Simulation summary

When TiMo [Cmmm, #65] (under an applied pressure of 12 GPa) is calculated with DFT (PBE), the longest distance from Ti to its first shell of neighbours is 3.113 Å and the change in volume is -5.882 %.
We ran DFT (PBEsol) on TiHfCN [Cm] (-0.75% uniaxial strain along [010]) and found that its longest distance from Ti to its first shell of neighbours is 2.256 Å and its mean transverse strain is 0.163 %.
We ran DFT (PBE) on TiVO4 [Pmmm, #47] ((001) in-plane biaxial strain of -1%) and found that its longest distance from Ti to its first shell of neighbours is 2.011 Å and its strain normal to the (001) plane is 0.360 %.
We ran DFT (PBE) on ordered Hf0.25Ti0.75O2 [Cmmm, #65] and found that its longest distance from Ti to its first shell of neighbours is 2.040 Å.